## hydroxylated α-Al₂O₃(0001) slab carrying 15.3 bridging OH groups per square nanometre, reaction O-H* + Ti(C5Me5)(OMe)3 → O-Ti(C5Me5)(OMe)2* + MeOH (first ligand exchange), 1.37 nm² cell
rev-vdW-DF2//r2SCAN+rVV10 results
remark: not checked against measurements
adsorption energy E_ads of the reactant (negative = exothermic): -0.96 eV
E_rxn at the preferred site among those considered (non-interacting reactants to non-interacting products): -0.01 eV

## amorphous In₂O₃, O atom (bonded to 4 In at 2.09 to 2.41 Å), defect-free, quenched sample 5
DFT (r2SCAN) results
remark: such values missed their lab check; a learned potential made the glass
electric quadrupole coupling constant C_Q of the O-17 nucleus: -3.03 MHz
electric-field-gradient (EFG) asymmetry η: 0.79

## amorphous In-Ga-Zn oxide (In:Ga:Zn = 5:1:3), 24 Zn atoms, defect-free, quenched sample 5
DFT (r2SCAN) results
remark: not checked against measurements; a learned potential made the glass
σ of the initial-state Zn 1s CLS over atoms: 0.25 eV
minimum initial-state Zn 1s binding energy shift relative to the mean: -0.49 eV
max. initial-state Zn 1s BE shift (vs. the mean of these Zn atoms): 0.47 eV

## the gas-phase dissociation Zr(NHtBu)(OMe)3 → Zr(NHtBu)(OMe)2 + OCH3
PBE0-D3(BJ)//ωB97X-D3(BJ) results
remark: not checked against measurements
dissociation energy at 0 K: 4.65 eV

## gaseous ZnMe2(NCMe), name: (acetonitrile)dimethylzinc
CCSD(T)//ωB97X-D3(BJ) results
remark: not checked against measurements; the ion is at best metastable
VDE of the anion: 1.20 eV

## amorphous oxide with a metal composition of In:Ga:Zn = 1:3:2, O atom (of a hydroxyl; neighbours Zn at 1.95 Å (which has 5 O), In at 2.10 Å (6 O); H at 0.983 Å; 0.98 Å from the defect) at interstitial H (charge +1; as a hydroxyl; nearest metals Zn at 2.3 Å, In at 2.6 Å, Ga at 2.8 Å, Zn at 2.9 Å and Ga at 2.9 Å)
HSE06 on r2SCAN geometries results
remark: such values missed their lab check; a learned potential made the glass; includes a lasting rearrangement of the glass; the sign means little, as η is near 1
electric quadrupole coupling constant C_Q of the O-17 nucleus: 6.16 MHz
electric-field-gradient (EFG) asymmetry η: 0.80

## m-zirconia, lanthanum incorporated on the zirconium sublattice paired with an oxygen monovacancy, in its lowest form at each charge
DFT (r2SCAN) results
remark: not checked against measurements
lowest diagonal component of the elastic dipole tensor in its principal axes, for charge state -1 and a Fermi level at the valence band edge (positive if it swells the crystal): 4.5 eV
intermediate principal value of the elastic dipole tensor (positive = expansive) for charge state -1, Fermi level at the VBM: 13.3 eV
largest elastic dipole eigenvalue at charge -1, Fermi energy at the valence-band maximum (positive if the lattice expands): 19.4 eV

## amorphous oxide with a metal composition of In:Ga:Zn = 4:2:3, O atom (bonded to 1 In, 1 Ga and 1 Zn; 2.74 Å from the defect) at an O vacancy (charge 0; the missing O was bonded to 2 In and 2 Zn; nearest metals Zn at 1.8 Å, In at 1.9 Å, Zn at 2.1 Å, In at 2.4 Å and Ga at 3.4 Å)
HSE06 on r2SCAN geometries results
remark: such values missed their lab check; a learned potential made the glass
electric quadrupole coupling constant C_Q of the O-17 nucleus: 4.55 MHz

## AuAl₂ (purple plague) (Fm3̄m, #225), manganese diffusion by exchange with a vacancy, on Al's site, paired with a vacancy of Al
DFT (r2SCAN) results
net atomic charge of Mn from Bader analysis, lowest-energy state: 0.85 e
magnetic moment of the manganese atom in the minimum-energy configuration: 4.20 Bohr magnetons
ΔV_rel (ground state): -0.9 Å^3
shortest Mn-Au distance in the lowest-energy state: 2.66 angstrom
shortest Mn-Al distance in the lowest-energy state: 2.99 angstrom

## amorphous oxide with a metal composition of In:Ga:Zn = 1:3:6, Zn atom (bonded to 4 O; 2.59 Å from the defect) at interstitial H (charge +1; as a hydroxyl; nearest metals Zn at 2.5 Å, Zn at 2.5 Å, Zn at 2.6 Å, Ga at 3.1 Å and In at 3.6 Å)
DFT (r2SCAN) results
remark: such values missed their lab check; a learned potential made the glass; includes a lasting rearrangement of the glass
⁶⁷Zn quadrupole coupling C_Q (eQV_zz/h): 15.1 MHz
electric-field-gradient (EFG) asymmetry η: 0.47

## HfN (hafnium nitride) (Fm3̄m, #225), vanadium diffusion by exchange with a vacancy, on Hf's site, paired with a vacancy of Hf, rich limits set by the pure elements or spontaneous vacancies, ignoring other compounds
optB86b-vdW on r2SCAN geometries results
remark: the same calculation in r2SCAN missed its lab check; diffusion in real samples may be far faster
Ea for diffusion, equilibrium cv, Hf-rich: 5.31 eV
Ea for diffusion, equilibrium cv, N-rich: 3.65 eV

## AlN (space group P63mc) doped with 3.0×10²¹ cm⁻³ Ge (6.25% of the Al sublattice), periodic array of neutral dopants, at the undoped r2SCAN lattice, no spin-orbit coupling
TASK on r2SCAN geometries results
remark: not checked against measurements; its carriers are neither clearly free nor bound
total spin moment per impurity: 0.61 Bohr magnetons
μ(Ge): 0.21 Bohr magnetons
magnetization on the sites adjacent to Ge: 0.26 Bohr magnetons

## hydroxylated (1̄11)-oriented monoclinic HfO₂ surface with 2.3 × 10¹⁴ terminal and 2.3 × 10¹⁴ bridging OH per cm², band of the symmetric Hf-O stretch of OH bonded to two Hf (2 modes per cell) at the reacting site before the step O-H* + O-Hf(OH)3* → (O)2Hf(OH)2* + H2O (earlier: HfCl4 binds at O-H and loses Cl as HCl, then H2O replaces the grafted group's Cl with OH, releasing HCl (three times)), 1.3 nm² cell
r2SCAN+rVV10 results
remark: not checked against measurements; less sure, as it couples to atoms that were held
out-of-plane IR intensity per cell: 5.8 km/mol

## O/Ru(0001) at θ = 1/4 ML, hcp hollow sites, (2×2), band of the rock of CH3 bonded to N (mixed with the antisymmetric deformation of CH3 bonded to N; the highest in wavenumber of 3 such; 4 modes per cell) at the reacting site after the step Hf(NMe2)4 → Hf(NMe2)3* + NMe2*, 1.0 nm² cell
rev-vdW-DF2 results
remark: such values missed their lab check in r2SCAN+rVV10; the product may have lower forms
harmonic vibrational frequency (intensity-weighted average): 1219 cm-1

## single B atom inserted into amorphous Ti₃₅Al₁₅N₅₀, in one cell, at the most stable site, with nearby atoms N 1.44, N 1.46, N 1.53, Ti 2.39, Al 2.41 Å away, without zero-point energy
DFT (r2SCAN) results
remark: not checked against measurements; the glass itself settled at a site, which makes this unsure; a most stable site has a host atom moved to another place, and a lower one may have been missed; a learned potential made the glass
lowest-energy-site solution energy per atom vs. α-rhombohedral B: -0.99 eV

## single manganese atom on the (111) face of aluminum, unreacted with the surface
r2SCAN+rVV10 results
remark: this method missed its lab check
atomic binding energy to the surface, referenced to the atom in vacuum (positive if bound): 2.14 eV

## ZnO (P63mc) with As on 6.25% of the Zn sites (2.6×10²¹ cm⁻³), periodic array of neutral dopants, at the undoped r2SCAN lattice, site symmetry m, no spin-orbit coupling
HSE06 on r2SCAN geometries results
remark: this method missed its lab check
calculated ΔEg on doping (host-like band edges): 0.274 eV

## beta-silicon nitride, hafnium incorporated on the silicon sublattice paired with a nitrogen monovacancy, on the N site with 3 Si neighbours at a mean 1.73 Å, net spin 0 μB at charge +1 and 1 μB at charge 0
hybrid DFT (HSE06) results
configuration-coordinate difference ΔQ between the q = +1 and q = 0 equilibrium geometries: 2.18 amu^½ Å
largest atomic displacement between the +1 and 0 charge states: 0.14 angstrom

## single Os adatom on a MoTe₂ monolayer
r2SCAN+rVV10 results
remark: the adatom is metastable, as it's lower once it enters or rearranges the surface
minimum adatom–Te distance in the ground-state adsorption geometry: 2.49 angstrom
vertical adatom height in the most favourable adsorption site, referenced to the clean surface's outermost atom: 1.07 angstrom
QTAIM (Bader) charge at the minimum-energy site: -0.31 e
adatom local spin magnetic moment, magnitude, by Hirshfeld analysis at the energetically most favorable site: 1.21 Bohr magnetons

## V_O with added S near the a-HfO₂/a-SiO₂ interface, 1.2 Å into the amorphous HfO2 from interface 1
hybrid DFT (HSE06) results
remark: one site in one model; includes a wider rearrangement of the stack; not checked against measurements
S binding energy at fixed charge state q = 0 (free-atom reference, positive = bound): 5.92 eV
binding energy of S relative to a free S atom (positive if bound), Fermi level at the CBM of amorphous HfO₂: 5.92 eV

## GaF3(01-12) at its fivefold site, reaction Ga(C2H5)* + F* + Zn(C2H5)2(g) → Ga(C2H5)2* + ZnF(C2H5)(g) at a top Ga atom (originally bonded to 5 F), 2.01 nm² cell
HSE06-D3(BJ)//r2SCAN+rVV10 results
remark: not checked against measurements; a state may be metastable
reaction energy for uptake of the ligand: 0.73 eV

## initially bare NiSi(010), in the setting Pnma, whose b is the shortest axis, after adsorbing 0.9 N per nm², 1.13 nm² cell
RPBE//r2SCAN+rVV10 results
remark: a rebuilt layer, which a real surface needn't reach; the starting surface has a lower form
φ: 4.67 eV
change in surface work function compared with the surface before modification: 0.12 eV

## Pd at the Ru(0001)/TiN(111) coincidence interface with N-terminated TiN, one solute atom per 1.01 nm², matched at 16:13 surface cells, rotated by 13.9°, TiN strained by 0.3% and 0.3%
DFT-PBEsol results
remark: not checked against measurements; an idealized interface, with no sites tried inside the TiN
ΔE_seg for the most stable segregation site, bulk Ru substitutional reference (negative = attractive): -0.21 eV

## vacuum-separated ZrO₂ (111) slab containing 6 cation planes and constructed from the non-centrosymmetric orthorhombic structure (space group Pca2_1), polar axis c, with 1 × (OH⁻ added on the positive face and H⁺ added on the negative face), doped with 2 Gd for Zr and 1 O vacancy per 46 Å² cell, dopants in the middle layers
r2SCAN+rVV10 results
remark: not checked against measurements; the doped film is only metastable
solution energy with chemical potentials set by bixbyite-type Gd₂O₃ and m-ZrO₂: 0.170 eV per Gd